Simulation summary

| Formula | Symmetry | experimental value | Functional | Computed bandgap [eV] |
|---|---|---|---|---|
| Bi2Ba5O2 | No. 62 | - | HSE06 | 1.46 |
| Mn4Si7 | No. 116 | band gap = 0.6 eV (from intrinsic conduction above 500 C, compositions MnSi1.73 to MnSi1.75) | HSE06 | 0.94 |